First-principles data

Q: What does PBE give for NaSbSe2 (P2/c)?
A: The mean Na-site bond distance (CN = 6) is 3.085 angstrom.

Task: estimate the PBEsol result for Na2BiSbTe4 (C2/m).
Answer: mean Na-site bond distance (CN = 6) 3.227 angstrom